V2WMoSi8 (P2/m), Si-site Ga (Ga(Si)) (next to 1 Mo, 5 Si, 2 V and 2 W), 1 of 16 replaced
functional: PBEsol
DOS within ~0.4 eV of E_F: 0.359 states/eV per atom

Pt4Ni3Sn (I4/mmm)
functional: HSE06
theoretical E_gap: 0.00 eV

YMnCrSi2 (I-4m2), Mn-site Cu (Cu(Mn)), 1 of 5 replaced
functional: optB88-vdW
remark: doubtful: it includes the strain energy of another functional's geometry
substitution energy: 0.17 eV

TaWS4 (Pmmn), neutral missing S atom (v(S)) (next to 2 Ta and 1 W), 24-atom supercell, elemental reference states
functional: HSE06+D3(BJ)
remark: doubtful: it includes the strain energy of another functional's geometry
formation energy: 3.72 eV

Ca4Pd2N (I4/mmm), (100) slab, film thickness 11.7 Å
functional: HSE06
theoretical E_gap: 0.00 eV

lutetium tantalate (P2/c), O-site S (S(O)) (4-fold site), 1 of 16 replaced
functional: HSE06
cell length a: 5.054 Å
unit-cell edge length b: 5.862 Å
lattice parameter c: 5.314 Å
average nearest-neighbor distance at the doped site: 2.384 Å
atomic volume change ΔΩ/Ω_0: 5.481 %

hexagonal zirconium monophosphide, Zr-site Sc (Sc(Zr)), x_Sc = 6.25%
functional: PBEsol
remark: doubtful: differences from other cells or methods may come from unequal k-meshes, smearings or other settings
DOS within ~0.4 eV of E_F: 0.304 states/eV per atom

gold(I) iodide (Cmme), I-site Te (Te(I)), 1 of 16 replaced
functional: LDA
remark: doubtful: the moment doesn't fit the electron count, so bands are partly filled on this k-mesh
M_tot per cell: 0.750 Bohr magnetons
largest on-site spin moment: 0.459 Bohr magnetons